Calculated properties

compound, space group, system, theory, work function Φ [eV]
Ni3 Ti2 Zn1(10-10) slab, No. 164, -, r²SCAN, 4.2
C2 Ta2 Ti1(11-1) slab, No. 15, -, r²SCAN, 3.6
Mg1 Ni2 Sc6(101) slab, No. 71, non-spin-polarized, r²SCAN, 3.6
N1 Y3 Zn1(001) slab, No. 62, -, r²SCAN, 2.5
Lu6 Ni2 Sn1(100) slab, No. 71, non-spin-polarized, r²SCAN, 3.0
Ti1 V3(001) slab, No. 129, -, r²SCAN, 3.4
Cl1 Nd1 Ru1(0001) slab, No. 164, -, r²SCAN+rVV10, 4.6
Ni3Sn4, C2/m, "(112) surface, no spin", PBEsol, 4.4
Hf2 In1 Mo1(210) slab, No. 225, -, r²SCAN, 4.0
In1 La4(100) slab, No. 87, -, r²SCAN, 2.6
Co1 Ir5(151) slab, No. 65, -, r²SCAN, 5.2
alpha-MoGe2(101) slab, -, -, r²SCAN, 4.5
LiAuSe2, C2/m, (10-1) surface, r²SCAN+rVV10, 5.7
Au2 Cd5 Sr1(103) slab, No. 71, -, r²SCAN, 3.7
Co1 Hf2 In1(110) slab, No. 225, -, r²SCAN, 4.3
Sr3Ni2H9, I4/mmm, (105) surface, r²SCAN, 3.3
Sc2Ni6B, Fm-3m, (111) surface, r²SCAN, 4.5
B2 Co2 Er1(116) slab, No. 139, non-spin-polarized, r²SCAN, 3.7
ThCr2Si2-type LaCo2Si2(102) slab, -, -, r²SCAN, 4.0
La2ZnGa3, Fmmm, (111) surface, r²SCAN, 3.5
S2 Zr5(11-1) slab, No. 15, -, r²SCAN, 3.3
Ca1 Co5 P3(011) slab, No. 63, -, r²SCAN, 3.9
Ca2Al3Si, R-3m, (21-31) surface, r²SCAN, 3.2
C3 Cr2 V2(023) slab, No. 63, -, r²SCAN, 4.1
As1 Fe1 Pd5(001) slab, No. 123, -, r²SCAN, 5.1
Al2 Au7 Zn1(316) slab, No. 139, -, r²SCAN, 4.7
Ni3 Zn1(112) slab, No. 139, -, r²SCAN, 4.9
Cu1 Hf5 Sn3(11-20) slab, No. 193, -, PBEsol, 4.3
Co1 Mn1 Si2(20-1) slab, No. 4, -, r²SCAN, 4.5
Bi1 Mg2 Rh3(11-20) slab, No. 164, -, r²SCAN, 4.3
Ir1 Mn5(021) slab, No. 65, -, r²SCAN, 3.8
HfZr4C4, C2/m, (201) surface, r²SCAN, 3.2